Within r2SCAN+D3(BJ), C4H12Ge [Pnma] is found to have a density of 1.385 g/cm³, a mean distance to the nearest neighbour of 1.140 Å, a lattice constant a of 12.89 Å, a lattice constant b of 7.956 Å, a lattice constant c of 6.205 Å and a mean distance from the Ge site to its 4 nearest neighbours of 1.952 Å.

monoclinic Sn2Ba4SO7 [C2/m] was studied in r2SCAN meta-GGA, where its density equals 6.042 g/cm³, its mean distance to the nearest neighbour equals 2.254 Å, its lattice constant a equals 6.241 Å, its lattice constant b equals 13.23 Å, its lattice constant c equals 6.212 Å and its β of the conventional cell equals 94.28 °.

Within HSE06 hybrid DFT, monoclinic V2CuScO7 [C2] is found to have a density of 3.730 g/cm³, a mean distance to the nearest neighbour of 1.763 Å, a lattice constant a of 7.068 Å, a lattice constant b of 8.414 Å, a lattice constant c of 5.013 Å and a β of the conventional cell of 105.7 °.

Within DFT (PBEsol), LuPt2Ge2 [I4/mmm] is found to have a density of 13.17 g/cm³, a mean distance to the nearest neighbour of 2.592 Å, a lattice constant a of 4.290 Å, a lattice constant c of 9.735 Å and a mean distance from the Lu site to its 16 nearest neighbours of 3.251 Å.

tetragonal Ga2Sc3In2P7 [I4mm] was studied in r2SCAN meta-GGA, where its density equals 4.473 g/cm³, its mean distance to the nearest neighbour equals 2.621 Å, its lattice constant a equals 3.750 Å, its lattice constant c equals 38.06 Å and its mean distance from the P site to its 6 nearest neighbours equals 2.675 Å.

TiW2TaCo8 [P3m1] was studied in r2SCAN meta-GGA, where its density equals 11.87 g/cm³, its mean distance to the nearest neighbour equals 2.462 Å, its lattice constant a equals 4.732 Å, its lattice constant c equals 7.706 Å and its mean distance from the Ta site to its 16 nearest neighbours equals 2.809 Å.

Within HSE06 hybrid DFT, rhombohedral BiSrSbB2O7 [R3] is found to have a density of 5.713 g/cm³, a mean distance to the nearest neighbour of 1.655 Å, a lattice constant a of 5.027 Å, a lattice constant c of 21.99 Å and a mean distance from the Sr site to its 6 nearest neighbours of 2.592 Å.

Within r2SCAN meta-GGA, orthorhombic NiNb2 [Cmmm] (Amm2 ordered phase) is found to have a density of 8.741 g/cm³, a mean distance to the nearest neighbour of 2.626 Å, a lattice constant a of 4.234 Å, a lattice constant b of 12.70 Å and a lattice constant c of 3.455 Å.

Within DFT (PBEsol), tetragonal PdRu2Co [P4/mmm] is found to have a density of 11.89 g/cm³, a mean distance to the nearest neighbour of 2.553 Å, a lattice constant a of 2.620 Å, a lattice constant c of 7.472 Å and a mean distance from the Ru site to its 12 nearest neighbours of 2.629 Å.

Within r2SCAN meta-GGA, Mo2V2C3 [R3m] is found to have a density of 7.453 g/cm³, a mean distance to the nearest neighbour of 2.079 Å, a lattice constant a of 2.967 Å, a lattice constant c of 28.91 Å and a mean distance from the Mo site to its first shell of neighbours of 2.148 Å.

Within r2SCAN meta-GGA, hexagonal Al3Ga2NiZr3 [P-62m] is found to have a density of 6.029 g/cm³, a mean distance to the nearest neighbour of 2.599 Å, a lattice constant a of 6.662 Å, a lattice constant c of 3.961 Å and a mean distance from the Zr site to its 15 nearest neighbours of 3.104 Å.

orthorhombic MnCoY [Pmma] was studied in DFT (PBEsol), where its density equals 6.670 g/cm³, its mean distance to the nearest neighbour equals 2.410 Å, its lattice constant a equals 3.658 Å, its lattice constant b equals 4.210 Å, its lattice constant c equals 6.555 Å and its mean distance from the Co site to its 3 nearest neighbours equals 2.170 Å.

Within r2SCAN meta-GGA, tetragonal RhIrBa2As2F2 [P-4m2] is found to have a density of 7.706 g/cm³, a mean distance to the nearest neighbour of 2.544 Å, a lattice constant a of 4.144 Å, a lattice constant c of 9.506 Å and a mean distance from the As site to its 4 nearest neighbours of 2.469 Å.

Within r2SCAN meta-GGA, hexagonal AgCaAs [P-6m2] is found to have a density of 5.353 g/cm³, a mean distance to the nearest neighbour of 2.784 Å, a lattice constant a of 4.399 Å, a lattice constant c of 4.125 Å and a shortest distance from Ag to another atom of 2.540 Å.

Zr4HfWN6 [C2/m] was studied in r2SCAN meta-GGA, where its density equals 8.374 g/cm³, its mean distance to the nearest neighbour equals 2.114 Å, its lattice constant a equals 12.74 Å, its lattice constant b equals 3.251 Å, its lattice constant c equals 8.161 Å and its β of the conventional cell equals 107.9 °.

C8H26Al2N4 [P-1] was studied in HSE06+D3, where its density equals 1.165 g/cm³, its mean distance to the nearest neighbour equals 1.180 Å, its lattice constant a equals 6.070 Å, its lattice constant b equals 6.835 Å, its lattice constant c equals 8.552 Å and its mean distance from the Al site to its first shell of neighbours equals 1.589 Å.

cubic NbCs2I6 [Fm-3m] (under biaxial strain of +2.4% in the (110) plane) was studied in r2SCAN meta-GGA, where its density equals 4.537 g/cm³, its mean distance to the nearest neighbour equals 3.094 Å, its shortest distance from Cs to its first shell of neighbours equals 4.075 Å, its longest distance from Cs to its first shell of neighbours equals 4.222 Å and its strain normal to the (110) plane equals -1.212 %.

InPd2SnBi [C2/m] was studied in r2SCAN meta-GGA, where its density equals 9.631 g/cm³, its mean distance to the nearest neighbour equals 2.730 Å, its lattice constant a equals 13.59 Å, its lattice constant b equals 4.394 Å, its lattice constant c equals 9.778 Å and its β of the conventional cell equals 129.3 °.

orthorhombic ScGaO3 [Cmcm] was studied in DFT (PBEsol), where its density equals 5.583 g/cm³, its mean distance to the nearest neighbour equals 2.003 Å, its lattice constant a equals 2.936 Å, its lattice constant b equals 9.516 Å, its lattice constant c equals 6.927 Å and its mean distance from the Sc site to its 6 nearest neighbours equals 2.191 Å.

trigonal Sn6GeC5 [P3m1] was studied in r2SCAN meta-GGA, where its density equals 6.350 g/cm³, its mean distance to the nearest neighbour equals 2.097 Å, its lattice constant a equals 3.351 Å, its lattice constant c equals 22.72 Å and its mean distance from the C site to its 4 nearest neighbours equals 1.988 Å.

Within DFT (PBEsol), LiPd2In [Fm-3m] is found to have a density of 9.128 g/cm³, a mean distance to the nearest neighbour of 2.704 Å, a lattice constant a of 6.244 Å and a mean distance from the Li site to its 8 nearest neighbours of 2.704 Å.

Within r2SCAN+D3(BJ), orthorhombic BiNi4Hf4Sb3 [Amm2] is found to have a density of 10.16 g/cm³ and a mean distance to the nearest neighbour of 2.565 Å.

orthorhombic HfAgScSe4 [Imma] was studied in r2SCAN meta-GGA, where its density equals 6.129 g/cm³, its mean distance to the nearest neighbour equals 2.625 Å, its lattice constant a equals 7.864 Å, its lattice constant b equals 7.951 Å, its lattice constant c equals 11.22 Å and its mean distance from the Ag site to its 4 nearest neighbours equals 2.604 Å.

cubic PbYb3C [Pm-3m] was studied in r2SCAN meta-GGA, where its density equals 10.22 g/cm³.